Calculated properties

Formula	Symmetry	Method	r²SCAN conduction-band-edge Rashba constant [eV Å]	Fraction of the CBM spin texture along a single axis (r2SCAN) [%]	r2SCAN overall share of conduction-band-edge spins along a single axis [%]	Valley splitting at the valence band maximum (r2SCAN) [meV]
Cu2Ga2Se3S	No. 5	r²SCAN with spin-orbit coupling	0.21	69	69	0.000
Zn2Al3Sb3Se2	No. 44	r²SCAN with spin-orbit coupling	0.20	54	54	0.000
La4Bi2O6(SO4)Se2	No. 7	r²SCAN with spin-orbit coupling	2.35	100	100	0.000
TaI3F6	No. 1	r²SCAN with spin-orbit coupling	0.15	70	70	0.000